First-principles data

Compound; Symmetry; Case; Method; Result
Al4As3Sb; Pmm2; lattice parameters set to Ga4As3Sb values; PBEsol; "mean distance to the nearest neighbour 2.476 Å; mean distance from the Al site to its 4 nearest neighbours 2.503 Å"
In3Mn3V2O14; P31m; -; r2SCAN; largest spin moment on one atom 3.890 μB
ZnAl6SnN8; Pm; -4.5% axial strain in the [010] direction; r²SCAN+D3(BJ); mean electron effective mass 0.29 electron masses
HfSi3O8; R3m; -; PBEsol; "density 2.688 g/cm³; mean distance to the nearest neighbour 1.648 Å; lattice constant a 5.469 Å; lattice constant c 27.96 Å; mean distance from the Hf site to its 4 nearest neighbours 1.912 Å"